DFT results

When NiMg30CaO32 [P4/mmm] is calculated with r2SCAN+U, the site moments (Ni) is 1.68 μB. When MgAg2SbS4 [I-4] is calculated with r2SCAN+rVV10, the site moments (Sb) is 0.09 μB and the site moments (S) is 0.13 μB.